DFT results

## V3Te2Se4 in No. 8
r2SCAN+D3(BJ) results
density of electronic states g(E) within roughly 0.4 eV on either side of the Fermi level: 0.558 states/eV per atom
excess enthalpy over a mechanical mixture of C2/m VTe2 and C2/m VSe2: -3.602 meV per atom

## La2Cu4ZnSi3 in No. 21, Pb on the Si site (4-fold site), 1 of 9 replaced
PBEsol results
density of electronic states g(E) within roughly 0.4 eV on either side of the Fermi level: 0.428 states/eV per atom

## La2Rh3NiAs4 in No. 115, Ge on the As site (site 3 of 3), doped with 6.25% germanium
PBEsol results
density of electronic states g(E) within roughly 0.4 eV on either side of the Fermi level: 0.627 states/eV per atom

## RuSn2 in No. 140
r²SCAN results
density of electronic states g(E) within roughly 0.4 eV on either side of the Fermi level: 0.610 states/eV per atom

## ZrCu2Zn10 in No. 2, Mg on the Zn site (10-fold site), 1 of 20 replaced
SOGGA results
density of electronic states g(E) within roughly 0.4 eV on either side of the Fermi level: 0.300 states/eV per atom

## NbWV2S8 in No. 156, neutral Li interstitial, 36-atom supercell
rVV10 results
density of electronic states g(E) within roughly 0.4 eV on either side of the Fermi level: 0.427 states/eV per atom
spin polarization near E_F: -26.08 %
net spin magnetisation per cell: 4.998 Bohr magnetons
largest local magnetic moment (spin contribution): 0.681 Bohr magnetons

## Y8GaTe4S3 in No. 166, Se on the Te site (site 1 of 2), 1 of 8 replaced
rev-vdW-DF2 results
density of electronic states g(E) within roughly 0.4 eV on either side of the Fermi level: 0.399 states/eV per atom

## Co7Pd4Ni5 in No. 25, Fe on the Ni site (next to 2 Co, 8 Ni and 2 Pd), doped with 20% iron
SCAN+rVV10 results
density of electronic states g(E) within roughly 0.4 eV on either side of the Fermi level: 0.840 states/eV per atom
spin polarization near E_F: -68.00 %
net spin magnetisation per cell: 20.29 Bohr magnetons
largest local magnetic moment (spin contribution): 3.003 Bohr magnetons

## ScTe3, neutral Sc vacancy in a sheet, 32-atom cell
LDA results
remark: doubtful
density of electronic states g(E) within roughly 0.4 eV on either side of the Fermi level: 0.441 states/eV per atom

## MgNiP in No. 194, S on the P site, 1 of 8 replaced
r²SCAN results
density of electronic states g(E) within roughly 0.4 eV on either side of the Fermi level: 0.428 states/eV per atom

## ZrTaCr2O8 in Cmmm, S substituting for O (next to 2 Cr and 1 Ta), 1 in 16
mBEEF results
density of electronic states g(E) within roughly 0.4 eV on either side of the Fermi level: 0.192 states/eV per atom
spin polarization near E_F: 99.87 %
net spin magnetisation per cell: 10 Bohr magnetons
largest local magnetic moment (spin contribution): 2.734 Bohr magnetons

## Nb2CrCo in No. 123
LDA results
density of electronic states g(E) within roughly 0.4 eV on either side of the Fermi level: 1.023 states/eV per atom

## L12 Ni3In, Sn on the In site, 1 of 8 replaced
LDA results
density of electronic states g(E) within roughly 0.4 eV on either side of the Fermi level: 1.268 states/eV per atom
spin polarization near E_F: -7.15 %
net spin magnetisation per cell: 1.664 Bohr magnetons
largest local magnetic moment (spin contribution): 0.077 Bohr magnetons

## BaPt2Sb2 in No. 12
PBEsol results
density of electronic states g(E) within roughly 0.4 eV on either side of the Fermi level: 0.502 states/eV per atom

## ScHfZr6 in No. 38, neutral Sc vacancy, 32-atom supercell
r²SCAN results
density of electronic states g(E) within roughly 0.4 eV on either side of the Fermi level: 0.966 states/eV per atom

## BaCa3Pd in No. 221, neutral Ca vacancy, 35-atom supercell
r²SCAN results
density of electronic states g(E) within roughly 0.4 eV on either side of the Fermi level: 0.850 states/eV per atom

## A15 Ta3Sn, Cd on the Sn site, doped with 25% cadmium
r²SCAN results
density of electronic states g(E) within roughly 0.4 eV on either side of the Fermi level: 1.057 states/eV per atom

## Co3Si in No. 194, Ru on the Si site, 1 of 6 replaced
r²SCAN results
density of electronic states g(E) within roughly 0.4 eV on either side of the Fermi level: 1.165 states/eV per atom

## La6Ir2CoAu in No. 146, Li on the Au site, 1 of 4 replaced
BEEF-vdW results
density of electronic states g(E) within roughly 0.4 eV on either side of the Fermi level: 0.860 states/eV per atom

## YGa3 in No. 221, La on the Y site, 1 of 8 replaced
PBEsol results
remark: doubtful
density of electronic states g(E) within roughly 0.4 eV on either side of the Fermi level: 0.360 states/eV per atom

## IrRh6Zn in No. 123, Ag on the Rh site (next to 4 Ir and 8 Rh), 1 of 24 replaced
HSE12s results
density of electronic states g(E) within roughly 0.4 eV on either side of the Fermi level: 0.610 states/eV per atom

## Ca3PdGe3 in No. 63
PBEsol results
density of electronic states g(E) within roughly 0.4 eV on either side of the Fermi level: 0.417 states/eV per atom

## BaNiGa2 in No. 63, Cu on the Ni site, 1 of 8 replaced
HSE12 results
density of electronic states g(E) within roughly 0.4 eV on either side of the Fermi level: 0.389 states/eV per atom

## Ta5W2VC8 in No. 8
r²SCAN results
density of electronic states g(E) within roughly 0.4 eV on either side of the Fermi level: 0.335 states/eV per atom